{"compound": "As impurity occupying Si site 4 in layer 1 of an amorphous Ti0.50Si0.50 contact to Si (3 Ti and 3 Si neighbors, wide sample 1)", "method": "HSE06 + SOC", "segregation energy E_seg from the bulk [eV]": -0.613, "change in n-type Schottky barrier height [eV]": -0.0374}
{"compound": "amorphous Ti0.50(Si,Ge)0.50 contact on Si0.5Ge0.5 (sample 5) with S next to 1 Ti, 2 Ge and 2 Si atoms at void site 2 of the film", "method": "PET-MAD (a learned potential, unrelaxed)", "segregation energy E_seg from the bulk [eV]": -0.045}
{"compound": "antimony dopant replacing germanium at site 3 of atomic plane 4 (coordinated by 1 Ge and 3 Si) at the interface between Si0.5Ge0.5 and amorphous Ti0.50(Si,Ge)0.50, sample 4", "method": "HSE06 + SOC", "segregation energy E_seg from the bulk [eV]": -0.494, "change in n-type Schottky barrier height [eV]": -0.519}
{"compound": "arsenic dopant replacing germanium at site 3 of atomic plane 3 (coordinated by 1 Ge and 3 Si) at the interface between Si0.5Ge0.5 and amorphous Ti0.50(Si,Ge)0.50, sample 11", "method": "r²SCAN (VASP, relaxed)", "segregation energy E_seg from the bulk [eV]": -0.46, "change in n-type Schottky barrier height [eV]": -0.942, "ΔV on dopant incorporation [Å3]": 0.993}
{"compound": "a-Ti0.50Si0.50/Si interface model 9 with B_Si in plane 3 (site 1, 4 Si in the first shell)", "method": "r²SCAN (VASP, relaxed)", "segregation energy E_seg from the bulk [eV]": -1.06, "change in n-type Schottky barrier height [eV]": 0.311, "ΔV on dopant incorporation [Å3]": -12.4}
{"compound": "Ga for Si in plane 5 (site 1, with 4 Si as neighbours) at a contact of amorphous Ti0.50Si0.50 on Si, sample 7", "method": "PET-MAD (a learned potential, unrelaxed)", "segregation energy E_seg from the bulk [eV]": 0.0216}
{"compound": "a-Ni0.50Si0.50/Si interface model 4 with Sn_Si in plane 4 (site 3, 4 Si in the first shell)", "method": "HSE06 + SOC", "segregation energy E_seg from the bulk [eV]": 0.0171, "change in n-type Schottky barrier height [eV]": -0.0319}
{"compound": "a-Ni0.50Si0.50/Si interface model 4 with In_Si in plane 3 (site 3, 4 Si in the first shell)", "method": "r²SCAN (VASP, relaxed, spin orbit: False)", "segregation energy E_seg from the bulk [eV]": -0.328, "change in n-type Schottky barrier height [eV]": 0.311, "ΔV on dopant incorporation [Å3]": 6.91}
{"compound": "sample 3 of an amorphous Ti0.33Si0.67 contact to Si with C inserted in a void within the film (site 1, without neighbours)", "method": "r²SCAN (VASP, relaxed)", "segregation energy E_seg from the bulk [eV]": -0.182, "change in n-type Schottky barrier height [eV]": -0.151, "ΔV on dopant incorporation [Å3]": 1.66}
{"compound": "sample 18 of the Si/amorphous Ti0.50Si0.50 junction with Se in place of Si at site 1 of the film (neighbour shell of 4 Si)", "method": "r²SCAN (our DFT code, unrelaxed)", "segregation energy E_seg from the bulk [eV]": -0.821, "change in n-type Schottky barrier height [eV]": -0.731}
{"compound": "gallium interstitial at site 1, surrounded by 4 Ge and 1 Si atoms, in an amorphous Ti0.33(Si,Ge)0.67 contact layer on Si0.5Ge0.5 (sample 1)", "method": "PET-MAD (a learned potential, unrelaxed)", "segregation energy E_seg from the bulk [eV]": 0.99}
{"compound": "a-Ti0.50Si0.50/Si interface model 13 with In_Si in plane 2 (site 1, 4 Si in the first shell)", "method": "PET-MAD (a learned potential, unrelaxed)", "segregation energy E_seg from the bulk [eV]": -0.4}
{"compound": "Sb_Si at the a-Ti0.50Si0.50/Si contact (sample 23, plane 2, site 4, neighbours: 2 Ti, 3 Si)", "method": "r²SCAN (VASP, relaxed, force limit: 0.01)", "segregation energy E_seg from the bulk [eV]": -1.45, "change in n-type Schottky barrier height [eV]": -0.224, "ΔV on dopant incorporation [Å3]": 8.19}
{"compound": "P for Si in plane 2 (site 4, with 4 Si as neighbours) at a contact of amorphous Pt0.50Si0.50 on Si, sample 2", "method": "HSE06 + SOC", "segregation energy E_seg from the bulk [eV]": -1.07, "change in n-type Schottky barrier height [eV]": -0.424}
{"compound": "B dopant occupying Si site 1 in layer 3 of an amorphous Ti0.33(Si,Ge)0.67 contact to Si0.5Ge0.5 (1 Ge and 3 Si nearest neighbors, sample 3)", "method": "PET-MAD (a learned potential, unrelaxed)", "segregation energy E_seg from the bulk [eV]": 0.0366}
{"compound": "a-Co0.50Si0.50/Si interface model 1 with P_Si in plane 5 (site 1, 4 Si in the first shell)", "method": "HSE06 (our DFT code, unrelaxed)", "segregation energy E_seg from the bulk [eV]": -0.608, "change in n-type Schottky barrier height [eV]": -1.10}
{"compound": "In for Ge in plane 3 (site 4, with 1 Ti, 1 Ge and 3 Si as neighbours) at a contact of amorphous Ti0.33(Si,Ge)0.67 on Si0.5Ge0.5, sample 4", "method": "r²SCAN (our DFT code, unrelaxed)", "segregation energy E_seg from the bulk [eV]": -0.734, "change in n-type Schottky barrier height [eV]": 0.487}
{"compound": "In dopant occupying Si site 2 in layer 2 of an amorphous Ni0.50(Si,Ge)0.50 contact to Si0.5Ge0.5 (2 Ge and 2 Si nearest neighbors, sample 1)", "method": "HSE06 + SOC", "segregation energy E_seg from the bulk [eV]": -0.713, "change in n-type Schottky barrier height [eV]": 0.298}
{"compound": "P impurity occupying Si site 3 in atomic plane 1 of an amorphous Ni0.50(Si,Ge)0.50 contact to Si0.5Ge0.5 (sample 3, neighbouring atoms: 3 Ni, 2 Ge and 1 Si)", "method": "HSE06 + SOC", "segregation energy E_seg from the bulk [eV]": -1.24, "change in n-type Schottky barrier height [eV]": -0.124}
{"compound": "Se for Ge in the film (site 4, with 3 Ti, 1 Ge and 2 Si as neighbours) at a contact of amorphous Ti0.50(Si,Ge)0.50 on Si0.5Ge0.5, wide sample 10", "method": "PET-MAD (a learned potential, unrelaxed)", "segregation energy E_seg from the bulk [eV]": -2.19}
{"compound": "a-Ti0.33Si0.67/Si interface model 1 with P_Si in plane 5 (site 1, 4 Si in the first shell)", "method": "HSE06 + SOC", "segregation energy E_seg from the bulk [eV]": -0.517, "change in n-type Schottky barrier height [eV]": -1.15}
{"compound": "sample 3 of the Si/amorphous Ti0.33Si0.67 junction with Sn in place of Si at site 1 of the film (neighbour shell of 4 Si)", "method": "r²SCAN (VASP, relaxed)", "segregation energy E_seg from the bulk [eV]": -0.337, "change in n-type Schottky barrier height [eV]": 0.0321, "ΔV on dopant incorporation [Å3]": 8.40}
{"compound": "Al for Si in plane 2 (site 3, with 4 Si as neighbours) at a contact of amorphous Ti0.50Si0.50 on Si, wide sample 6", "method": "r²SCAN (VASP, relaxed)", "segregation energy E_seg from the bulk [eV]": -1.03, "change in n-type Schottky barrier height [eV]": 0.164, "ΔV on dopant incorporation [Å3]": 2.98}
{"compound": "sulfur dopant replacing silicon at film site 5, next to 8 Ti and 1 Si atoms, in sample 3 of an amorphous Ti0.50Si0.50 contact to silicon", "method": "r²SCAN (VASP, relaxed)", "segregation energy E_seg from the bulk [eV]": -2.99, "change in n-type Schottky barrier height [eV]": 0.148, "ΔV on dopant incorporation [Å3]": 1.75}
{"compound": "Al_Ge at film site 10 of the a-Ti0.50(Si,Ge)0.50/Si0.5Ge0.5 contact (8-fold Ti coordination, sample 17)", "method": "PET-MAD (a learned potential, unrelaxed)", "segregation energy E_seg from the bulk [eV]": 0.936}
{"compound": "As for Si in plane 4 (site 1, with 4 Si as neighbours) at a contact of amorphous Pt0.50Si0.50 on Si, sample 3", "method": "HSE06 + SOC", "segregation energy E_seg from the bulk [eV]": -0.906, "change in n-type Schottky barrier height [eV]": -1.01}
{"compound": "B for Si in plane 1 (site 3, with 3 Co and 2 Si as neighbours) at a contact of amorphous Co0.50Si0.50 on Si, sample 4", "method": "HSE06 (VASP, unrelaxed)", "segregation energy E_seg from the bulk [eV]": -0.708, "change in n-type Schottky barrier height [eV]": 0.277}